{"compound": "Al2AsGaSb2", "space_group": "P3m1, No. 156", "method": "PET-OMat-S (machine-learned potential)", "formation energy [eV per atom]": -0.22}
{"compound": "CdO2Sn", "space_group": "Cm, No. 8", "method": "LDA", "formation energy [eV per atom]": -1.30}
{"compound": "F2MgN2Sc2", "space_group": "F-43m, No. 216", "method": "PBE", "formation energy [eV per atom]": -2.22}
{"compound": "SSeSn2", "space_group": "Amm2, No. 38", "method": "revPBE", "remark": "doubtful: it includes the strain energy of another functional's geometry", "formation energy [eV per atom]": -0.40}